DFT results

polar orthorhombic (Pca21) HfO2 with Zr on 25% of the cation sites, with the dopants filling adjacent cation planes in turn, normal to the polar phase's b axis, stress-free, Hf24Zr8O64 cell, single domain, axis 1 the long one and 3 along the polarization as counted from fluorite by r²SCAN+rVV10 → clamped-ion contribution to the piezoelectric constant e33 0.63 C/m2, internal-strain term of e33 -2.10 C/m2, elastic stiffness coefficient C33, clamped-ion contribution 447 GPa
polar orthorhombic (Pca21) ZrO2 with Y on 6.25% of the cation sites and F on 3.12% of the anion sites, stress-free, one quasi-random Zr30Y2O62F2 cell, single domain, axis 1 the long one and 3 along the polarization as counted from fluorite by r²SCAN+rVV10 → clamped-ion contribution to the piezoelectric constant e33 0.62 C/m2, internal-strain term of e33 -2.18 C/m2, elastic stiffness coefficient C33, clamped-ion contribution 412 GPa